Calculated properties

Pb₅Cu₁₀Hg₃Zn₂S₂₀ (C2, #5); r²SCAN; magnetic moment per atom: 0.00 Bohr magnetons per atom
Bi₂GeSe₄ (R-3m, #166); r2SCAN+rVV10; magnetic moment per atom: 0.00 Bohr magnetons per atom
1T-FeI₂; r2SCAN+rVV10 (remark: the magnetic order is undecided); magnetic moment per atom: 0.00 Bohr magnetons per atom
GdNiGa3Ge (I4mm); r²SCAN; magnetic moment per atom: 0.00 Bohr magnetons per atom
Th₂Pd₂Sb (P4/mbm, #127); r²SCAN; magnetic moment per atom: 0.00 Bohr magnetons per atom
Ca₂₃Hf₄GeO₃₂ (Cm, #8); r2SCAN0; magnetic moment per atom: 0.00 Bohr magnetons per atom
Ni₄PdPt₃ (P4mm, #99); r²SCAN; magnetic moment per atom: 0.59 Bohr magnetons per atom
Ce3GeTe2 (C2/m); r2SCAN+rVV10 (remark: the magnetic order is undecided); magnetic moment per atom: 0.00 Bohr magnetons per atom
TbNb6Sn6 (P6/mmm); r²SCAN (remark: 4f moments left out); magnetic moment per atom: 0.00 Bohr magnetons per atom
Zr₃₂IrTe₃₁ (Cm, #8); r²SCAN (remark: the magnetic order is undecided); magnetic moment per atom: 0.01 Bohr magnetons per atom
LiSr₂Zn (Amm2, #38); r²SCAN; magnetic moment per atom: 0.00 Bohr magnetons per atom
AgBi₃ (Imm2, #44); rev-vdW-DF2; magnetic moment per atom: 0.00 Bohr magnetons per atom